DFT results

| formula | symmetry | system | experiment | functional | remark | enthalpy of formation [eV per atom] |
|---|---|---|---|---|---|---|
| CsK<sub>3</sub>Pb<sub>2</sub>O<sub>6</sub> (cesium potassium lead oxide) | Pm | - | - | PBE+D3 | doubtful: it includes the strain energy of another functional's geometry | -1.29 |
| Pd<sub>6</sub>SiGe<sub>2</sub> | P-6 | - | - | DFT-PBEsol | - | -0.64 |
| InAlO<sub>3</sub> (indium aluminum oxide) | C2/m | - | - | DFT (r2SCAN) | doubtful: it includes the strain energy of another functional's geometry | -2.58 |
| YAlO3 | R-3c | - | YAlO3 (perovskite, Pnma): formation enthalpy = -1813.4 kJ/mol, or -3.7589 eV/atom (298 K) | DFT (r2SCAN) | doubtful: it includes the strain energy of another functional's geometry | -3.60 |
| Ta<sub>2</sub>NbC<sub>3</sub> (tantalum niobium carbide) | Immm | - | - | DFT-PBE | - | -0.65 |
| Hf3CN2 | Immm | - | - | AM05 | doubtful: it includes the strain energy of another functional's geometry | -1.61 |
| Ru<sub>2</sub>HgSi (ruthenium mercury silicide) | P4/mmm | - | - | DFT-PBE | doubtful: it includes the strain energy of another functional's geometry | -0.06 |
| Sr2HfZrO6 | I4/m | - | - | DFT (LDA) | - | -3.73 |
| Al<sub>5</sub>PtCuNi<sub>2</sub>Ir | Cm | - | - | MACE-MPA-0 (machine-learned potential) | - | -0.62 |
| intermetallic AuCuSn<sub>2</sub> | P-6m2 | - | - | DFT (r2SCAN) | - | -0.08 |
| cobalt diarsenide (CoAs<sub>2</sub>) | P2<sub>1</sub>/c | - | formation enthalpy = -92.1 kJ/mol | PET-OMat-S (machine-learned potential) | - | -0.31 |
| Ba3Ge2 | P43212 | - | - | DFT-PBEsol | - | -0.57 |
| In<sub>3</sub>Cu<sub>5</sub>O<sub>4</sub> (indium copper oxide) | P2 | - | - | PW91 | doubtful: it includes the strain energy of another functional's geometry | -0.50 |
| chalcopyrite magnesium silicon diphosphide | I-42d | - | - | MACE-MPA-0 (machine-learned potential) | - | -0.44 |
| Hf<sub>6</sub>ZrTiO<sub>16</sub> (hafnium zirconium titanium oxide) | Amm2 | - | - | DFT (r2SCAN) | doubtful: it includes the strain energy of another functional's geometry | -3.79 |
| SnZn<sub>3</sub>MgSiO<sub>8</sub> | R3m | - | - | DFT-PBEsol | - | -1.92 |
| WAsBr | P63mc | sheet, 1 layer | - | DFT (LDA) | doubtful: it includes the strain energy of another functional's geometry | -0.08 |
| PtSeS | P2<sub>1</sub>/c | - | - | DFT-PBEsol | - | -0.29 |
| Ga<sub>2</sub>Al<sub>4</sub>As<sub>3</sub>I<sub>3</sub> | Cm | - | - | DFT (LDA) | doubtful: it includes the strain energy of another functional's geometry | -0.26 |
| strontium zirconium trioxide (SrZrO<sub>3</sub>) | Imma | - | SrZrO3 (Pnma): formation enthalpy = -3.665 eV/atom (298 K) | DFT-PBEsol | doubtful: it includes the strain energy of another functional's geometry | -3.41 |
| 2H-stannic sulfide | - | - | formation enthalpy = -153.6 kJ/mol (hexagonal, 298.15 K) | rev-vdW-DF2 | - | -0.51 |
| AlIn<sub>2</sub>NP<sub>2</sub> | P3m1 | - | - | DFT-PBEsol | - | -0.15 |
| Ti5AlI2 | I4/mmm | - | - | DFT (LDA) | doubtful: it includes the strain energy of another functional's geometry | -0.51 |
| Mg<sub>6</sub>ZnCdO<sub>8</sub> (magnesium zinc cadmium oxide) | Cm | - | - | MACE-MPA-0 (machine-learned potential) | - | -2.40 |
| GeBiSbTe₄ | R3m | - | - | r2SCAN+rVV10 | doubtful: it includes the strain energy of another functional's geometry | -0.15 |
| Ge<sub>2</sub>P<sub>2</sub>Te | P-3m1 | 2D slab, 1-layer slab | - | PET-OMAD-S (machine-learned potential) | doubtful: it includes the strain energy of another functional's geometry | 0.17 |
| ordered Ga<sub>0.5</sub>Al<sub>0.5</sub>As | Cm | - | - | SevenNet-0+D3(BJ) (machine-learned potential) | - | -0.38 |
| NbMoSe<sub>4</sub> (niobium molybdenum selenide) | Cm | - | - | DFT (LDA) | doubtful: it includes the strain energy of another functional's geometry | -0.80 |
| AlB<sub>3</sub>SbAs<sub>3</sub> | R3m | - | - | PET-OMAD-S+D3(BJ) (machine-learned potential) | - | 0.21 |
| ordered In<sub>1.5</sub>Al<sub>0.5</sub>O<sub>3</sub> | R3 | - | - | DFT-PBEsol | - | -1.99 |
| tetragonal copper cadmium germanium selenide | - | - | - | DFT-PBE | doubtful: it includes the strain energy of another functional's geometry | -0.26 |
| AlIn<sub>5</sub>N<sub>4</sub>AsP | Cm | - | - | SCAN | doubtful: it includes the strain energy of another functional's geometry | -0.19 |